PBE run on rhombohedral Pb₂SSe (space group R-3m, No. 166), biaxial ε∥ = +3%, (0001) plane finished: strain energy = 11.19 meV atom⁻¹, direction-averaged in-plane stress σip (positive for tension) = 2.086 GPa
PBE run on α-CsCl (space group Pm-3m), +1.5% biaxial strain in the (111) plane finished: strain energy = 0.818 meV atom⁻¹, direction-averaged in-plane stress σip (positive for tension) = 0.301 GPa
EAM (force field) run on orthorhombic Fe₂Co₃PdNi₂ (space group Pmm2, No. 25), [001], [010] shear strain component = +1.2% finished: strain energy = 0.508 meV atom⁻¹, shear stress = 1.157 GPa
PET-OMat-S (machine-learned potential) run on Ge3Si3N8 (space group Pm), +2% biaxial strain in the (010) plane, other dimensions held finished: strain energy = 13.65 meV atom⁻¹, direction-averaged in-plane stress σip (positive for tension) = 9.080 GPa
r²SCAN run on rhombohedral LiCa₃MgB₃N₆ (space group R-3m, No. 166), biaxial ε∥ = +1.2%, (0001) plane finished: strain energy = 2.339 meV atom⁻¹, direction-averaged in-plane stress σip (positive for tension) = 2.559 GPa
PBE run on stannite-type Cu₂ZnGeTe₄, ε_biax = +2% in the (100) plane, all other strains zero finished: strain energy = 6.784 meV atom⁻¹, direction-averaged in-plane stress σip (positive for tension) = 1.909 GPa
PBE run on HfPtS2Te2, sheet, +1.5% uniaxial strain along a shortest lattice vector, other dimensions held finished: strain energy = 1.653 meV atom⁻¹, 2D uniaxial stress σ (positive in tension) = 0.862 N/m
rev-vdW-DF2 run on trigonal Hf₂TiSe₄Te₂ (space group P3m1, No. 156), biaxial ε∥ = +0.8%, (0001) plane finished: strain energy = 0.961 meV atom⁻¹, direction-averaged in-plane stress σip (positive for tension) = 0.871 GPa